When MgAg2HfSe4 [I-4] is calculated with HSE12s, the calculated smallest direct gap is 3.351 eV, the hole mass (harmonic mean over directions) is 1.154 m_e, the shear modulus (Hill average) is 11.67 GPa, the Young's modulus (Hill average) is 32.27 GPa, the elastic constant C11 is 56.70 GPa and the elastic constant C12 is 39.58 GPa. When AgAlTiTe4 [I-4] is calculated with HSE06, the calculated smallest direct gap is 1.794 eV. When In3ScO6 [R-3] (on the lattice of Y3ScO6) is calculated with HSE06, the calculated smallest direct gap is 3.050 eV. When C6H6Se4 [P2_1] is calculated with HSE06+D3, the calculated smallest direct gap is 1.743 eV. We ran r²SCAN on 2H-SrNiO3 ([1-100] axis strained uniaxially by +3%) and found that its calculated smallest direct gap is 1.858 eV. We ran PBE0 on ScGa2YN4 [Pmm2] and found that its calculated smallest direct gap is 3.979 eV and its median energy of the optical transitions is 7.924 eV. When SiSb4Te7 [P-3m1] (+2.4% biaxial strain in the (0001) plane) is calculated with HSE06, the calculated smallest direct gap is 0.397 eV. When Cs2NiBi2 [Cmcm] (in the unit cell of Cs2PdBi2) is calculated with revTPSS, the calculated smallest direct gap is 0.389 eV.